Simulation summary

[vdW-DF-cx] PdCu2Al in F-43m, (110)-oriented surface, 4.2 Å thick film: electronic DOS in a window of about ±0.2 eV centered on the Fermi energy = 0.376 states/eV per atom
[r2SCAN+D3(BJ)] RbSr2BiO5 in Immm: average electron effective mass = 0.58 m₀
[BEEF-vdW] RuRh4Al5 in P4/mmm: electronic DOS in a window of about ±0.2 eV centered on the Fermi energy = 0.230 states/eV per atom
[PET-OMat-S (machine-learned potential)] TiCr2S6 in C2/m (remark: doubtful: it includes the strain energy of another functional's geometry): formation energy = -0.78 eV per atom